NbScO4 (space group Cmc21) by GGA-PBEsol (remark: doubtful) => hole effective mass (harmonic mean over directions) 1.617 mₑ
CdAgCuSiSe2Te2 (space group P1) by r2SCAN meta-GGA => hole effective mass (harmonic mean over directions) 0.266 mₑ, maximum zone-centre vibrational frequency of the computational cell 382.4 cm^-1, ΔE_mix vs. C2 Cu2CdSiSe2Te2 and C2 Ag2CdSiSe2Te2 1.383 meV atom⁻¹
HInS2 (space group R3m) by r2SCAN meta-GGA => hole effective mass (harmonic mean over directions) 0.952 mₑ
MgBe4SSe4 (space group I-4m2) by GGA-PBEsol (remark: doubtful) => hole effective mass (harmonic mean over directions) 0.523 mₑ